Compound  Space group  Theory  Resistivity times mean free path along worst axis [×10⁻¹⁶ Ω m²]
Ba$_2$PtAg$_3$In$_4$  P$\bar{4}$m2  r²SCAN  27.7
La$_3$Rh$_2$Pd$_2$Sn$_4$  Immm  r²SCAN  37.0
Cu$_3$Te$_2$  P4mm  r²SCAN  29.7
Zr$_5$Sb$_3$N  P6$_3$/mcm  r²SCAN  34.2